Computed values

1T-LiTiS₂, (101̄0) slab, 11.7 Å thick film by DFT-PBEsol => mean distance to the nearest neighbour 2.398 Å, distance between the film's outermost nuclei 10.74 Å, shortest distance between two atoms 2.267 Å